First-principles data

formula & symmetry & system & theory & remark & formation energy [eV/atom] \\
\hline
tetragonal Ni$_4$PdPtFe$_6$ & P4mm & - & r2SCAN & doubtful: it includes the strain energy of another functional's geometry & -0.1 \\
triclinic Pd$_4$Ni$_4$PtFeMn$_2$ & P1 & - & r2SCAN & - & -0.2 \\
1T'-TaTe2 & C2/m & - & rVV10 & - & -0.3 \\
monoclinic RhSrBaO$_3$ & C2/m & - & MACE-MPA-0 (machine-learned potential) & - & -2.1 \\
HgZnSSe & Pm & - & vdW-DF2 & doubtful: it includes the strain energy of another functional's geometry & -0.3 \\
Ni2GeSi & P21/m & - & PBEsol & - & -0.5 \\
monoclinic Y$_2$OBr$_2$ & C2/m & 2D sheet, 1L & r2SCAN+D3(BJ) & - & -2.6 \\
tetragonal Co$_2$ZrP$_2$ & I4/mmm & - & MACE-MPA-0 (machine-learned potential) & - & -0.9 \\
triclinic Ga$_2$Al$_3$NP$_4$ & P1 & - & r2SCAN & - & -0.7 \\
monoclinic Pt$_4$Sc$_2$PrLaGe$_4$ & C2/m & - & MACE-MPA-0 (machine-learned potential) & - & -1.1 \\
orthorhombic Cu$_2$AuPd$_2$ & Cmcm & - & PBEsol & - & -0.1 \\
tetragonal Sn$_8$Nb$_3$Ta & P422 & - & HSE06 & - & -0.1 \\
tetragonal Al$_3$V$_5$ & I$\bar{4}$m2 & - & WC & doubtful: it includes the strain energy of another functional's geometry & -0.1 \\
tetragonal Cu$_3$TiHf & P4/nmm & - & r2SCAN+SOC & doubtful: it includes the strain energy of another functional's geometry & -0.1 \\
Mg4In3 & P63/m & - & HSE06 & doubtful: it includes the strain energy of another functional's geometry & -0.1 \\
tetragonal Ir$_4$VNb$_3$ & I4/mmm & - & BEEF-vdW & doubtful: it includes the strain energy of another functional's geometry & -0.5 \\
Ti3Co2RuSi3 & Amm2 & - & SCAN & doubtful: it includes the strain energy of another functional's geometry & -0.8 \\
Ti3Ta3GeSi2 & P-62m & - & PET-MAD-S 1.6 (machine-learned potential) & - & -0.6 \\
tetragonal Ba$_2$TeH$_2$ & I4/mmm & - & LDA & doubtful: it includes the strain energy of another functional's geometry & -1.1 \\
trigonal In$_2$Au$_5$Sb$_2$ & P$\bar{3}$m1 & - & BEEF-vdW & doubtful: it includes the strain energy of another functional's geometry & 0.0 \\
Ba2ZnBi2 & Cmc21 & - & PBEsol & - & -0.7 \\
Ga3N2P & P3m1 & - & PBEsol & - & -0.3 \\
Y2ScIrGa3Sn2 & Amm2 & - & PET-MAD-S 1.6 (machine-learned potential) & - & -0.8 \\
Ga4Al3P3As4 & R3m & - & r2SCAN & - & -0.6 \\